First-principles data

a-InGaZnO$_4$ (low density, 5.24 g/cc), O atom (bonded to 1 In and 3 Zn; 3.11 Å from the defect) at an O vacancy holding one H (charge -1; as H on metal; the missing O was bonded to 2 In and 2 Zn; nearest metals Zn at 2.1 Å, In at 2.2 Å, In at 2.3 Å, Zn at 2.3 Å and Ga at 3.4 Å) by HSE06 on r2SCAN geometries (remark: such values missed their lab check; a learned potential made the glass; it may ionize in a larger cell; metals trap two of the electrons, and in HSE06 such forms are almost never as stable as charge +1) => ¹⁷O quadrupole coupling constant (C_Q) 2.27 MHz
a free-standing (11-20) film of 6 cation layers cut from α (corundum, R-3c) Al2O3, indexed on a 4.8 × 4.8 × 13.0 Å cell, at +2% biaxial strain, bare by one-shot HSE06 on r2SCAN+rVV10 orbitals and geometries (remark: not checked against measurements) => surface energy per unit area (mean of both faces, relative to the equally strained crystal) 2.11 J/m^2, energy relative to the bulk α (corundum, R-3c) phase without strain 429.5 meV per cation, energy of the equally strained crystal that it was cut from relative to the bulk α (corundum, R-3c) phase without strain 24.3 meV per cation
a free-standing (001) film of 6 cation layers cut from tetragonal (P42/nmc) ZrO2, indexed on a 3.6 × 3.6 × 5.2 Å cell, with 1 NH3 taken up on each face per 26 Å² cell by LDA on r2SCAN+rVV10 geometries (remark: not checked against measurements; the film left that phase as it relaxed, and what it became depends on the search; sensitive to the arrangement of H) => magnitude of the vacuum-level step across the film 0.03 eV
isolated neutral He–Ni atom pair, lowest electronic state located, positive if the negative end points away from Ni by scalar-relativistic r2SCAN => electric dipole moment μ(r = 0.6 Å) 2.11 D, electric dipole moment μ(r = 0.7 Å) 1.99 D, electric dipole moment μ(r = 0.8 Å) 1.77 D, electric dipole moment μ(r = 0.9 Å) 1.51 D, electric dipole moment μ(r = 1 Å) 1.23 D, electric dipole moment μ(r = 1.1 Å) 0.96 D
the aqueous cleavage of the Si-N bond of Si(NH2)2(OH)-NHSiH3 (a cluster model of silicon nitride) by OH⁻, 3 further explicit waters, etchant at 1 mol/L, associative path by r2SCAN-D4/SMD//B3LYP-D4 (remark: this method missed its lab check; the change with temperature is unreliable; ωB97M-V's Si-N barriers are far below those from measured etch rates) => log10 of the Eyring rate constant per bond (s⁻¹) at 80 °C and 1 M etchant 3.7
amorphous phase of In-Ga-Zn-O with 4:2:3 cation stoichiometry, O atom (neighbours Ga at 1.84 Å (which has 4 O), In at 2.10 Å (5 O), In at 2.13 Å (5 O)), quenched sample no. 2, free of defects, convolved with a 1 eV broadening function, energies calibrated on the observed peak of ZnO by r2SCAN with half a core hole (remark: not checked against measurements; a learned potential made the glass) => cross section at the 1st of 2 maxima in the O K-edge NEXAFS spectrum 0.70 Mb, O K-edge XANES peak height (absolute cross section, 2nd of 2 peaks) 1.20 Mb
first intermediate in the aqueous oxidation of the Ga-As bond of Ga(OH)2(H2O)-AsH2 (a cluster model of GaAs) by HO2⁻, 3 further explicit waters, etchant at 1 mol/L, multistep oxidation; at this point: with the bond whole and no new group other than water on the metal after the oxidant has split by ωB97M-V/SMD//B3LYP-D4 => WBI(Ga–As_leaving) 0.67, intrinsic atomic orbital (IAO) charge on the Ga center 1.14 e, IAO atomic charge on the departing As atom 0.83 e
cleavage of the MoF$_2$–Cl bond in gas-phase MoF$_2$Cl by CCSD(T)//ωB97X-D3(BJ) (remark: not checked against measurements) => 0 K bond dissociation energy 4.12 eV
gas-phase silylation Ni(CH2CHCH2)Cp + Si2H6 → Ni(SiH3)Cp + SiH3CH2CHCH2 by PBE0-D3(BJ)//ωB97X-D3(BJ) (remark: not checked against measurements) => 298 K activation enthalpy for the triplet channel measured from the separated-reactant asymptote 76.7 kJ mol⁻¹
a-HfO$_2$ with a surface OH coverage of 6.7 per nm², reaction OH* + Si(nBu)(OH)3 → C4H11O3Si* + H2O (Si(nBu)(OH)3 = butyltrihydroxysilane), surface cell area 1.19 nm² by r2SCAN+rVV10 (remark: this method missed its lab check on barriers; a lower path may exist; one patch of a glass that a learned potential made) => activation energy from the adsorbed state 0.51 eV, transition-state energy referenced to the reactants at infinite separation -1.46 eV
indium zinc oxide (amorphous, 1 In per 3 Zn), O atom (neighbours Zn at 1.92 Å (which has 3 O), Zn at 1.93 Å (4 O), Zn at 2.01 Å (4 O), In at 2.13 Å (6 O); 2.42 Å from the defect) with the most spin in its sphere at interstitial H (charge 0; as H on metal; nearest metals Zn at 1.6 Å, Zn at 1.7 Å, Zn at 2.8 Å, In at 2.9 Å and Zn at 3.4 Å) by r2SCAN (remark: a learned potential made the glass; the structure isn't a minimum in HSE06; this form is never the stable one in HSE06) => ¹⁷O Fermi contact term -29.5 MHz, smallest-magnitude ¹⁷O A-tensor principal component -2.2 MHz, intermediate-magnitude ¹⁷O A-tensor principal component -2.5 MHz, oxygen-17 principal hyperfine parameter A of largest magnitude -83.8 MHz
the reaction Co(CH2CHCH2)(CO)* → Co(CO)* + CH2CHCH2* on Co(0001) by harmonic transition-state theory on r2SCAN+rVV10//rev-vdW-DF2 (remark: the same calculation in rev-vdW-DF2 missed its lab check on barriers; DFT didn't follow the whole path) => lg(k$_{fwd}$/s⁻¹) at 200 °C 3.7, lg(k$_{fwd}$/s⁻¹) at 300 °C 5.2, lg(k$_{fwd}$/s⁻¹) at 400 °C 6.3, log10 of the reverse rate constant in s⁻¹ at 300 °C, per site at unit coverages 4.8
individual Cr atom on a free-standing 1H-MoSe$_2$ membrane with a defect cut from its upper face by removing one Mo and three Se atoms bonded to it by r2SCAN+rVV10 (remark: not checked against measurements; leaving the opening costs more) => energy barrier for penetration through the sheet from above, measured from the landing site 0.93 eV, out-of-plane diffusion barrier across the sheet from the bottom side, from the landing site 0.93 eV
gas-phase reaction NbMe5 → NbMe4 + Me by a collision-limit estimate on r2SCAN-D4//PBE0-D3(BJ) (remark: not checked against measurements) => log10 k$_∞$ (s⁻¹), upper bound, 200 °C -1.5, log10 k$_∞$ (s⁻¹), upper bound, 300 °C 2.0, log10 k$_∞$ (s⁻¹), upper bound, 400 °C 4.5
AlH$_2$Br adsorbed on the W (110) facet by r2SCAN+rVV10//rev-vdW-DF2 (remark: the same calculation in rev-vdW-DF2 missed its lab check on binding energies; some starts fell apart, so it may be short-lived) => free energy of adsorption with harmonic vibrational contributions at 200 °C and 10 Pa -2.60 eV, free energy of adsorption with harmonic vibrational contributions at 300 °C and 10 Pa -2.35 eV, free energy of adsorption with harmonic vibrational contributions at 400 °C and 10 Pa -2.10 eV
CCCHCHCC* → CCHCHCC* + C* on Mo(111) by harmonic transition-state theory on r2SCAN+rVV10//rev-vdW-DF2 (remark: the same calculation in rev-vdW-DF2 missed its lab check on barriers) => lg(k$_{fwd}$/s⁻¹) at 200 °C 0.6, lg(k$_{fwd}$/s⁻¹) at 300 °C 2.8, lg(k$_{fwd}$/s⁻¹) at 400 °C 4.4, log10 of the reverse rate constant in s⁻¹ at 300 °C, per site at unit coverages 8.4